Task: estimate the DFT-PBE result for tetragonal ordered HfSn<sub>0.5</sub>Si<sub>0.5</sub>O<sub>4</sub> [I-4m2].
Answer: lattice constant a 6.747 Å, lattice constant c 6.417 Å, density 7.183 g/cm³, mean distance to the nearest neighbour 1.852 Å, shortest distance from Hf to its first shell of neighbours 2.067 Å and longest distance from Hf to its first shell of neighbours 2.225 Å